Formula & Symmetry & System & Theory & Remark & Result \\
\hline
CrB-type YSi & Cmcm & (101) top surface, current along [10-1], single crystal with fully diffuse surfaces & r²SCAN + a Boltzmann size-effect model & not checked against measurements; its bulk resistivity comes from a calculation that missed its lab check & thin-film resistivity at 295 K and 5 nm thickness 90.3 μΩ cm; thin-film resistivity at 295 K and 10 nm thickness 68.8 μΩ cm; thin-film resistivity at 295 K and 20 nm thickness 57.2 μΩ cm \\
lithium–gallium neutral-atom pair in isolation & - & lowest-energy state found, classical scattering from the repulsive branch, as a function of c.m. collision energy & scalar-relativistic PBE0 & not checked against measurements & transport cross section at 100 eV 1.63 Å²; transport cross section at 300 eV 0.823 Å²; transport cross section at 1000 eV 0.324 Å²; transport cross section at 3000 eV 0.124 Å² \\
Ni2 cluster on Co(0001) & - & most stable flat-lying geometry & RPBE & - & shortest Ni-Ni distance in the cluster 2.45 angstrom; shortest bond length to surface Co 2.31 angstrom; net atomic charge summed over the cluster, Bader method -0.11 e; cluster net spin magnetic moment from Hirshfeld analysis 1.8 μ_B; cluster–substrate binding energy excluding the relaxation of the detached cluster (positive = bound) 4.75 eV \\
amorphous SiO$_2$ surface with a coverage of 4.1 OH/nm² & - & etch step (*O)SiF3 + H2O(g) + H2O(g) → *OH + H2O(g) + SiF3(OH)(g) (H2O breaking the last Si-O back bond, with a second H2O as the proton's relay; once the site has reacted with 2 HF), reaction site: Si, initial bonds to F: 1.56, 1.57 and 1.57 Å, to O: 1.60 Å, bond broken: 1.60 Å, cell area: 1.45 nm² & HSE06-D3(BJ)//r²SCAN+rVV10 with a CCSD(T) cluster correction & not checked against measurements; one patch of a glass that a learned potential made; one site of one small amorphous model; the surface is metastable, as it has a lower form & energy of co-adsorption of both molecules prior to reaction (exothermic negative) -1.09 eV; E$_{rxn}$ (non-interacting products minus non-interacting reactants) 0.19 eV; reaction energy before product desorption (relative to isolated reactants) -0.65 eV; product desorption energy (total for both gas molecules) 0.84 eV \\